Calculated properties

[r2SCAN+rVV10] AsBr2PSr4 [P2/m], T/K = 300: lattice thermal conductivity = 2.0 W/(m K), isotope-pure lattice thermal conductivity (LTC) = 2.0 W/(m K), κL at 100 nm grain size = 1.6 W/(m K), thermal diffusivity α (lattice only) = 1.6 mm²/s, constant-volume heat capacity = 1.25 MJ/(m³ K), anharmonic linewidth/frequency (heat-capacity-weighted, %) = 1.9
[r2SCAN+U] Ca2CoF6 [P21/c], T/K = 300: lattice thermal conductivity along the a axis = 2.6 W/(m K), LTC along the b-axis = 2.6 W/(m K), phonon thermal conductivity parallel to c = 1.9 W/(m K)
[r2SCAN] O6RuSr3 [R-3], T/K = 300: lattice thermal conductivity = 4.8 W/(m K), isotope-pure lattice thermal conductivity (LTC) = 4.8 W/(m K), κL at 100 nm grain size = 2.9 W/(m K), thermal diffusivity α (lattice only) = 2.2 mm²/s, constant-volume heat capacity = 2.17 MJ/(m³ K), anharmonic linewidth/frequency (heat-capacity-weighted, %) = 2.4
[r2SCAN] CoNi7Si8 [P-1], T/K = 300 (remark: metallic, and in good metals electrons carry most of the heat; the lattice part leaves out scattering by electrons, so may be too high): lattice thermal conductivity = 10 W/(m K), isotope-pure lattice thermal conductivity (LTC) = 10 W/(m K), κL at 100 nm grain size = 6.5 W/(m K), thermal diffusivity α (lattice only) = 3.3 mm²/s, constant-volume heat capacity = 3.02 MJ/(m³ K), anharmonic linewidth/frequency (heat-capacity-weighted, %) = 0.99
[r2SCAN] PRhS [P213], T/K = 300: lattice thermal conductivity = 43 W/(m K), isotope-pure lattice thermal conductivity (LTC) = 43 W/(m K), κL at 100 nm grain size = 17 W/(m K), thermal diffusivity α (lattice only) = 19 mm²/s, constant-volume heat capacity = 2.27 MJ/(m³ K), anharmonic linewidth/frequency (heat-capacity-weighted, %) = 0.24
[r2SCAN] GaRuF6 [R-3], at 300 K: lattice thermal conductivity = 13 W/(m K), isotope-pure lattice thermal conductivity (LTC) = 13 W/(m K), κL at 100 nm grain size = 8.9 W/(m K), thermal diffusivity α (lattice only) = 4.6 mm²/s, constant-volume heat capacity = 2.85 MJ/(m³ K), anharmonic linewidth/frequency (heat-capacity-weighted, %) = 2.4
[r2SCAN+rVV10] BiGaSe5Sr2 [Cmc21], T/K = 600: lattice thermal conductivity = 0.74 W/(m K), isotope-pure lattice thermal conductivity (LTC) = 0.74 W/(m K), κL at 100 nm grain size = 0.66 W/(m K), thermal diffusivity α (lattice only) = 0.49 mm²/s, constant-volume heat capacity = 1.51 MJ/(m³ K), anharmonic linewidth/frequency (heat-capacity-weighted, %) = 4.8
[r2SCAN] AsCoS [Pmn21], T/K = 600: lattice thermal conductivity along the a axis = 20 W/(m K), LTC along the b-axis = 16 W/(m K), phonon thermal conductivity parallel to c = 18 W/(m K)
[r2SCAN+rVV10] CdIn4P4Se [R3m], T/K = 600: lattice thermal conductivity along the a axis = 5.9 W/(m K), LTC along the b-axis = 5.9 W/(m K), phonon thermal conductivity parallel to c = 3.5 W/(m K)
[r2SCAN+U] Al8CoO16Zn3 [P-4m2], T/K = 600: lattice thermal conductivity = 12 W/(m K), isotope-pure lattice thermal conductivity (LTC) = 12 W/(m K), κL at 100 nm grain size = 8.5 W/(m K), thermal diffusivity α (lattice only) = 3.1 mm²/s, constant-volume heat capacity = 3.93 MJ/(m³ K), anharmonic linewidth/frequency (heat-capacity-weighted, %) = 2.0
[r2SCAN] Be2CaP2 [P-3m1], T/K = 300: lattice thermal conductivity = 23 W/(m K), isotope-pure lattice thermal conductivity (LTC) = 24 W/(m K), κL at 100 nm grain size = 16 W/(m K), thermal diffusivity α (lattice only) = 11 mm²/s, constant-volume heat capacity = 2.10 MJ/(m³ K), anharmonic linewidth/frequency (heat-capacity-weighted, %) = 0.68
[r2SCAN] CrNO [C2/m], T/K = 600: lattice thermal conductivity along the a axis = 15 W/(m K), LTC along the b-axis = 14 W/(m K), phonon thermal conductivity parallel to c = 18 W/(m K)
[r2SCAN] GaHfZr [Fmmm], T/K = 300 (remark: metallic, and in good metals electrons carry most of the heat; the lattice part leaves out scattering by electrons, so may be too high): lattice thermal conductivity = 7.9 W/(m K), isotope-pure lattice thermal conductivity (LTC) = 8.2 W/(m K), κL at 100 nm grain size = 5.3 W/(m K), thermal diffusivity α (lattice only) = 4.0 mm²/s, constant-volume heat capacity = 1.99 MJ/(m³ K), anharmonic linewidth/frequency (heat-capacity-weighted, %) = 0.67
[r2SCAN+rVV10] AgAl5Te8 [P-42m], T/K = 300: lattice thermal conductivity along the a axis = 3.5 W/(m K), LTC along the b-axis = 3.5 W/(m K), phonon thermal conductivity parallel to c = 1.1 W/(m K)
[r2SCAN] ordered In1.5Ga0.5O3 [R-3], T/K = 600: lattice thermal conductivity along the a axis = 5.9 W/(m K), LTC along the b-axis = 5.9 W/(m K), phonon thermal conductivity parallel to c = 4.9 W/(m K)
[r2SCAN] chalcopyrite P2SiZn, T/K = 300: lattice thermal conductivity = 28 W/(m K), isotope-pure lattice thermal conductivity (LTC) = 29 W/(m K), κL at 100 nm grain size = 7.3 W/(m K), thermal diffusivity α (lattice only) = 15 mm²/s, constant-volume heat capacity = 1.83 MJ/(m³ K), anharmonic linewidth/frequency (heat-capacity-weighted, %) = 0.62
[r2SCAN] chalcopyrite N2SnZn [I-42d], T/K = 300: lattice thermal conductivity along the a axis = 46 W/(m K), LTC along the b-axis = 46 W/(m K), phonon thermal conductivity parallel to c = 52 W/(m K)
[r2SCAN] Nd2O3 [Ia-3], at 300 K: lattice thermal conductivity = 9.6 W/(m K), isotope-pure lattice thermal conductivity (LTC) = 9.8 W/(m K), κL at 100 nm grain size = 4.6 W/(m K), thermal diffusivity α (lattice only) = 4.8 mm²/s, constant-volume heat capacity = 2.02 MJ/(m³ K), anharmonic linewidth/frequency (heat-capacity-weighted, %) = 1.6
[r2SCAN+U] NiGa2O4 [P4122], at 600 K: lattice thermal conductivity = 16 W/(m K), isotope-pure lattice thermal conductivity (LTC) = 16 W/(m K), κL at 100 nm grain size = 7.7 W/(m K), thermal diffusivity α (lattice only) = 4.1 mm²/s, constant-volume heat capacity = 3.79 MJ/(m³ K), anharmonic linewidth/frequency (heat-capacity-weighted, %) = 2.3
[r2SCAN] Cu2BeGeS4 [I-42m], at 300 K: lattice thermal conductivity along the a axis = 9.5 W/(m K), LTC along the b-axis = 9.5 W/(m K), phonon thermal conductivity parallel to c = 8.6 W/(m K)
[r2SCAN] BaCa4Co2N4 [P4/ncc], T/K = 600: lattice thermal conductivity = 2.1 W/(m K), isotope-pure lattice thermal conductivity (LTC) = 2.2 W/(m K), κL at 100 nm grain size = 1.7 W/(m K), thermal diffusivity α (lattice only) = 1.0 mm²/s, constant-volume heat capacity = 2.08 MJ/(m³ K), anharmonic linewidth/frequency (heat-capacity-weighted, %) = 3.7
[r2SCAN] Al5As3Se3 [Pmm2], at 300 K: lattice thermal conductivity = 16 W/(m K), isotope-pure lattice thermal conductivity (LTC) = 17 W/(m K), κL at 100 nm grain size = 7.9 W/(m K), thermal diffusivity α (lattice only) = 10 mm²/s, constant-volume heat capacity = 1.53 MJ/(m³ K), anharmonic linewidth/frequency (heat-capacity-weighted, %) = 0.49
[r2SCAN] AlFGeSr [P4/nmm], T/K = 600 (remark: metallic, and in good metals electrons carry most of the heat; the lattice part leaves out scattering by electrons, so may be too high): lattice thermal conductivity = 3.1 W/(m K), isotope-pure lattice thermal conductivity (LTC) = 3.1 W/(m K), κL at 100 nm grain size = 2.5 W/(m K), thermal diffusivity α (lattice only) = 1.5 mm²/s, constant-volume heat capacity = 2.05 MJ/(m³ K), anharmonic linewidth/frequency (heat-capacity-weighted, %) = 3.4
[r2SCAN+rVV10] AuF [P21/m], at 300 K: lattice thermal conductivity = 11 W/(m K), isotope-pure lattice thermal conductivity (LTC) = 11 W/(m K), κL at 100 nm grain size = 7.9 W/(m K), thermal diffusivity α (lattice only) = 4.1 mm²/s, constant-volume heat capacity = 2.56 MJ/(m³ K), anharmonic linewidth/frequency (heat-capacity-weighted, %) = 2.0
[r2SCAN] Ge2O7Y2 [P43212], T/K = 300: lattice thermal conductivity = 4.5 W/(m K), isotope-pure lattice thermal conductivity (LTC) = 4.6 W/(m K), κL at 100 nm grain size = 3.1 W/(m K), thermal diffusivity α (lattice only) = 1.9 mm²/s, constant-volume heat capacity = 2.37 MJ/(m³ K), anharmonic linewidth/frequency (heat-capacity-weighted, %) = 1.9
[r2SCAN] BiKP2S6 [P21], T/K = 300: lattice thermal conductivity = 0.51 W/(m K), isotope-pure lattice thermal conductivity (LTC) = 0.51 W/(m K), κL at 100 nm grain size = 0.43 W/(m K), thermal diffusivity α (lattice only) = 0.35 mm²/s, constant-volume heat capacity = 1.43 MJ/(m³ K), anharmonic linewidth/frequency (heat-capacity-weighted, %) = 4.4
[r2SCAN+U] Ba7Cr(BO3)6 [P-1], at 600 K: lattice thermal conductivity = 0.83 W/(m K), isotope-pure lattice thermal conductivity (LTC) = 0.83 W/(m K), κL at 100 nm grain size = 0.79 W/(m K), thermal diffusivity α (lattice only) = 0.33 mm²/s, constant-volume heat capacity = 2.48 MJ/(m³ K), anharmonic linewidth/frequency (heat-capacity-weighted, %) = 7.3
[r2SCAN] triclinic CaO5Si2, T/K = 600: lattice thermal conductivity = 3.9 W/(m K), isotope-pure lattice thermal conductivity (LTC) = 3.9 W/(m K), κL at 100 nm grain size = 3.4 W/(m K), thermal diffusivity α (lattice only) = 1.1 mm²/s, constant-volume heat capacity = 3.48 MJ/(m³ K), anharmonic linewidth/frequency (heat-capacity-weighted, %) = 2.9
[r2SCAN] CeNa6O5 [I4mm], T/K = 300: lattice thermal conductivity along the a axis = 2.3 W/(m K), LTC along the b-axis = 2.3 W/(m K), phonon thermal conductivity parallel to c = 2.5 W/(m K)
[r2SCAN] β-B4HgO7, T/K = 600: lattice thermal conductivity along the a axis = 3.2 W/(m K), LTC along the b-axis = 5.4 W/(m K), phonon thermal conductivity parallel to c = 5.0 W/(m K)
[r2SCAN] Al2S6Zn3 [R3], T/K = 600: lattice thermal conductivity = 5.1 W/(m K), isotope-pure lattice thermal conductivity (LTC) = 5.2 W/(m K), κL at 100 nm grain size = 2.7 W/(m K), thermal diffusivity α (lattice only) = 2.6 mm²/s, constant-volume heat capacity = 1.93 MJ/(m³ K), anharmonic linewidth/frequency (heat-capacity-weighted, %) = 2.8
[r2SCAN] Al2La4O9 [P21/c], T/K = 300: lattice thermal conductivity along the a axis = 2.4 W/(m K), LTC along the b-axis = 2.0 W/(m K), phonon thermal conductivity parallel to c = 2.0 W/(m K)